Calculated properties

Q: What does HSE06 hybrid DFT give for a Zn atom occupying a Fe lattice site in FeZr3 in No. 123 (1 in 8)?
A: The density of states within about 0.4 eV of the Fermi level is 0.778 states/eV per atom, the spin polarisation near the Fermi level is -4.83 % and the largest spin moment on one atom is 2.055 μB.

Task: estimate the GGA-PBEsol result for a neutral V vacancy in YMnVSi2 in I-4m2 (25-atom cell, from the pure elements) (remark: doubtful).
Answer: formation energy 1.5 eV